We ran DFT-r2SCAN on CaLuAu2 [#225] and found that its ρ is 11.42 g cm⁻³, its energy above the convex hull of competing phases is 62 meV per atom, its atomization energy per atom is 4.15 eV/atom and its N(EF) is 0.62 per eV per atom.

When ZrIrZn [#62] is calculated with DFT-r2SCAN, the ρ is 11.32 g cm⁻³, the energy above the convex hull of competing phases is 86 meV per atom, the atomization energy per atom is 5.47 eV/atom and the N(EF) is 0.49 per eV per atom.

We ran DFT-r2SCAN on Pr4Zn2P2O5 [#166] and found that its ρ is 6.19 g cm⁻³ and its energy above the convex hull of competing phases is 42 meV per atom.

When Ba2Sr2Cu15 [#166] is calculated with DFT-PBE, the ρ is 6.07 g cm⁻³, the energy above the convex hull of competing phases is 72 meV per atom, the atomization energy per atom is 3.14 eV/atom and the N(EF) is 0.42 per eV per atom.